Computed values

Q: What does r2SCAN give for HfWSi(112) [Pnma, no. 62]?
A: The work function φ is 4.31 eV.

Task: estimate the r2SCAN result for Fe$_{4}$O$_{5}$(132) [Cmcm, no. 63].
Answer: work function φ 4.01 eV

Q: What does r2SCAN give for TaMnP(112) [Pnma, no. 62]?
A: The work function φ is 4.22 eV.

Q: What does r2SCAN give for TiVGaN(10-10) [P6$_{3}$mc, no. 186]?
A: The work function φ is 3.83 eV.